We ran SCAN on famatinite-type InGa3P4 (I-42m) (remark: doubtful: it includes the strain energy of another functional's geometry) and found that its energy of formation is -0.42 eV/atom.